Calculations on the reaction Ni(dmap)* + H* → Ni* + Hdmap* on Al/Ni-terminated NiAl(110) (Hdmap: 1-dimethylamino-2-propanol, dmap: 1-dimethylamino-2-propoxide) with rev-vdW-DF2 yield a Ni-O distance in the transition state (breaking bond) of 2.47 Å, a O-H distance in the transition state (forming bond) of 1.30 Å, a magnitude of the transition state's imaginary frequency (rigid slab) of 1142 cm-1, a net Bader charge on the adsorbate in the transition state of -1.15 e and a zero-point correction to the forward barrier of -0.07 eV.
Calculations on the reaction Ni(CH3N(CH2)CH2CH(CH3)O)(dmap)* → Ni(dmap)* + CH3N(CH2)CH2CH(CH3)O* on Ni-terminated δ-Ni2Si(100) (axes b < a < c) (dmap: 1-dimethylamino-2-propoxide) with rev-vdW-DF2 (remark: the saddle has no imaginary mode on a rigid slab) yield a Ni-O distance in the transition state (breaking bond) of 2.19 Å, a net Bader charge on the adsorbate in the transition state of -1.04 e and a zero-point correction to the forward barrier of -0.01 eV.